Computed values

## monoclinic HfO2 (P21/c), Pd on Hf's site, net spin 0 μB at charge 0 and 1 μB at charge -1
DFT-HSE06 results
remark: such values missed their lab check
relaxation energy (charge 0, from the geometry of charge -1): 1.18 eV
Huang Rhys factor (charge 0, from the geometry of charge -1): 24
effective phonon energy (charge 0, along the 0/-1 configuration coordinate): 43 meV
relaxation energy (charge -1, from the geometry of charge 0): 1.25 eV
Huang Rhys factor (charge -1, from the geometry of charge 0): 28
effective phonon energy (charge -1, along the 0/-1 configuration coordinate): 39 meV

## α-quartz SiO2 (P3221), vacancy of Si, net spin 1 μB at charge -3 and 0 μB at charge -4, in a metastable form at charge -3
DFT-r2SCAN results
remark: an unsure charge correction; less sure for a partly filled level; such values missed their lab check
relaxation energy (charge -3, from the geometry of charge -4): 0.74 eV
Huang Rhys factor (charge -3, from the geometry of charge -4): 13
effective phonon energy (charge -3, along the -3/-4 configuration coordinate): 41 meV
relaxation energy (charge -4, from the geometry of charge -3): 0.77 eV
Huang Rhys factor (charge -4, from the geometry of charge -3): 13
effective phonon energy (charge -4, along the -3/-4 configuration coordinate): 44 meV

## beta-silicon nitride, Rhᵢ defect, net spin 1 μB at charge 0 and 0 μB at charge -1
DFT-r2SCAN results
remark: such values missed their lab check
relaxation energy (charge 0, from the geometry of charge -1): 1.03 eV
Huang Rhys factor (charge 0, from the geometry of charge -1): 46
effective phonon energy (charge 0, along the 0/-1 configuration coordinate): 18 meV
relaxation energy (charge -1, from the geometry of charge 0): 1.19 eV
Huang Rhys factor (charge -1, from the geometry of charge 0): 47
effective phonon energy (charge -1, along the 0/-1 configuration coordinate): 22 meV

## silicon, (Hᵢ + C_Si) complex, net spin 1 μB at charge 0 and 0 μB at charge -1
DFT-HSE06 results
remark: such values missed their lab check
relaxation energy (charge 0, from the geometry of charge -1): 0.11 eV
Huang Rhys factor (charge 0, from the geometry of charge -1): 5.1
effective phonon energy (charge 0, along the 0/-1 configuration coordinate): 22 meV
relaxation energy (charge -1, from the geometry of charge 0): 0.07 eV
Huang Rhys factor (charge -1, from the geometry of charge 0): 3.7
effective phonon energy (charge -1, along the 0/-1 configuration coordinate): 19 meV

## gallium(III) nitride, Irᵢ defect, net spin 1 μB at charge 0 and 0 μB at charge -1
DD-r2SCAN results
remark: such values missed their lab check
relaxation energy (charge 0, from the geometry of charge -1): 0.60 eV
Huang Rhys factor (charge 0, from the geometry of charge -1): 15
effective phonon energy (charge 0, along the 0/-1 configuration coordinate): 34 meV
relaxation energy (charge -1, from the geometry of charge 0): 0.66 eV
Huang Rhys factor (charge -1, from the geometry of charge 0): 16
effective phonon energy (charge -1, along the 0/-1 configuration coordinate): 35 meV